Computed values

V3CuNa3O8 [P-1, No. 2] was studied in PBE+U, where its a-axis length equals 5.926 angstrom, its unit cell dimension b equals 6.045 angstrom and its unit cell dimension c equals 6.418 angstrom.

Within DFT-PBE, ordered GaP0.5As0.5 [P-4m2, No. 115] (remark: doubtful) is found to have a static εr of 14.6.

When SiO2 (amorphous) is measured, the electron mass is 0.5 m_e (film, tunnelling effective mass, thermally grown thin oxide, Fowler-Nordheim tunnelling). α-quartz silica [P3221, No. 154] (at 16 gigapascals) was studied in GLLB-SC, where its CBM effective mass equals 0.49 m₀.

Ni4PtPdMn2 [Pmm2, No. 25] was studied in PET-OMat-S (machine-learned potential), where its K0 equals 159 GPa.

In experiments on unstrained SiSe2 (phase not stated), the band gap is 2.4 eV. Within PBE+D3, SiSe2 [Ibam] (-1.2% uniaxial strain along [001]) is found to have a calculated band gap Eg of 1.62 eV.

Within DFT (LDA), MnTh2N3 [C2/m, No. 12] is found to have an electronic density of states near the Fermi level (within about 0.4 eV) of 0.427 states/eV per atom.

Within DFT-PBE, TiCrC [R3m] (on the lattice of TiMoC) is found to have a total magnetic moment per atom of 0.38 Bohr magnetons per atom.

Within DFT-r2SCAN, Nb3HfC2N2 [P-6m2, No. 187] is found to have an electronic density of states near the Fermi level (within about 0.2 eV) of 0.315 states/eV per atom, a shear modulus (VRH average) of 149.5 GPa, a Young's modulus (Voigt–Reuss–Hill average) of 384.8 GPa, a C11 of 566.6 GPa, a C12 of 185.3 GPa and a C13 of 143.4 GPa.

Within GW (G₀W₀@PBE), Ta2AuLiO6 [R3, No. 146] is found to have a calculated band gap Eg of 2.75 eV.

As measured, unstrained AlP (zincblende, F-43m) has a zone-centre TO phonon of 54.5 meV. zinc-blende aluminum phosphide [F-43m, No. 216] (under biaxial strain of +1.6% in the (001) plane, other dimensions fixed) was studied in PET-OMat-S (machine-learned potential) (remark: without LO-TO splitting), where its ω_max(Γ) equals 412 1/cm.

WMoTe4 [P-6m2] was studied in DFT (LDA), where its K0 equals 46 GPa.

TiMoTe4 [P-6m2, No. 187] was studied in DFT (LDA), where its electronic density of states near the Fermi level (within about 0.2 eV) equals 0.366 states/eV per atom.

strontium lanthanum gallate (SrLaGaO4) [I4mm, No. 107] ((110) plane strained biaxially by -0.75%) was studied in HSE06@PBE, where its calculated Eg^dir equals 5.429 eV.

Within DFT-PBE, ordered Zr0.5Ti0.5Si [Pmc21, No. 26] is found to have an E_f of -0.82 eV per atom.

Al3Ga3PAs5 [P3m1, No. 156] was studied in GFN1-xTB (tight binding), where its shear modulus (VRH average) equals 29.70 GPa, its Young's modulus (Voigt–Reuss–Hill average) equals 76.32 GPa, its C11 equals 102.5 GPa, its C12 equals 38.03 GPa, its C13 equals 35.15 GPa and its C33 equals 110.7 GPa.

In experiments on Mo (Im-3m), the shear modulus is 122 GPa (bcc), the Young's modulus is 317 GPa (bcc, 293 K), the C11 is 463 GPa (bcc, single crystal, 300 K) and the C12 is 176 GPa (single crystal, 293 K, ultrasonic). bcc molybdenum was studied in revPBE, where its electronic density of states near the Fermi level (within about 0.2 eV) equals 0.635 states/eV per atom, its mean carrier speed at the Fermi energy equals 7.678 10⁵ m/s, its shear modulus (VRH average) equals 118.6 GPa, its Young's modulus (Voigt–Reuss–Hill average) equals 309.2 GPa, its C11 equals 462.2 GPa and its C12 equals 163.1 GPa.

Ta3Ga2 [P4/mbm, No. 127] was studied in PET-OMat-S (machine-learned potential), where its E_f equals -0.26 eV per atom.

VZrHfN3 [P3m1, No. 156] was studied in PET-MAD-S 1.6 (machine-learned potential), where its K0 equals 232 GPa.

Within DFT-PBE, HfMnO3 [R3c, No. 161] is found to have an a-axis length of 5.384 angstrom, a unit cell dimension c of 14.47 angstrom, a theoretical density of 7.719 g/cm^3, an average distance from each atom to its closest neighbor of 2.064 angstrom, a minimum first-shell distance around Hf of 2.055 angstrom and a maximum distance from Hf to its first-shell neighbors of 2.151 angstrom.

VYO3 [P63/mmc, No. 194] was studied in DFT-PBE (remark: doubtful: it includes the strain energy of another functional's geometry), where its total energy with respect to the Pnma structure equals 92.25 meV/atom.

AlGaInAs3 [P3m1, No. 156] was studied in HSE03, where its calculated Eg^dir equals 0.619 eV.

Sn3GeSi2N8 [Pm, No. 6] was studied in PBE0@PBE, where its calculated Eg^dir equals 3.271 eV.

cubic Laves phase Mo2Zr ((001) plane strained biaxially by +0.8%) was studied in DFT (LDA), where its electronic density of states near the Fermi level (within about 0.2 eV) equals 0.538 states/eV per atom, its E_strain equals 1.659 meV/atom and its average of the two in-plane principal stresses (tension taken as positive) equals 1.826 GPa.

Within SCAN, Al2GaInO6 [R3, No. 146] ((0001) plane strained biaxially by -3.6%) is found to have a directionally averaged hole effective mass (harmonic mean) of 2.050 m₀.